[r2SCAN+U] MgFe3Cr8O16 in P-4m2: ΔH_f = -2.3 eV per atom
[r2SCAN] ZrMnPt6 intermetallic in #225: chroma √(a*² + b*²) = 3, lightness in CIE L*a*b* colour space = 82, redness (a*) = -2, yellowness (b*) = -2, smallest eigenvalue of the plasma frequency tensor = 3.82 eV, intermediate principal plasma energy normalized to the largest = 1
[r2SCANh] BaGe2O5 (barium digermanate) in #15: calculated E_g^dir = 3.92 eV, density = 5.86 g/cm³
[r2SCAN] La2O2Te (lanthanum oxytelluride) in #139: calculated E_g^dir = 2.58 eV
[r2SCAN] ordered CaGe0.5Si0.5N2 in #7: K_0 = 147 GPa
[r2SCAN] cubic titanium monoxide: shear modulus = 72 GPa, Young's modulus = 192 GPa
[r2SCAN+U] CrZr2O6 (chromium zirconium oxide) in #2: K_0 = 222 GPa
[HSE06] ordered Sn0.8Ge0.2Te0.8Se0.2 in #160: calculated E_g^dir = 0.59 eV
[r2SCAN+rVV10] Be2SnSiP4 in I-4: shear modulus = 63 GPa, Young's modulus = 154 GPa
[r2SCAN] ScPtAl intermetallic in #189: shear modulus = 26 GPa, Young's modulus = 72 GPa
[Boltzmann equation in r2SCAN] Zn3Ti2O7 in Cmc21: coherence fraction κ_C/(κ_P + κ_C) at 300 K from r2SCAN BTE calculations = 32.48 %, lattice thermal conductivity anisotropy κ_max/κ_min at 300 K (r2SCAN) = 1.13, lattice thermal conductivity along the least conductive direction at 300 K (r2SCAN) = 2.73 W/m-K, mean phonon Γ/ω (r2SCAN, 300 K) = 4.8 %, κ_l,avg (300 K, phonon BTE, r2SCAN) = 2.93 W/m-K
[r2SCAN] PbZrO4 (lead zirconium oxide) in #4: atomic volume = 13 Å3/atom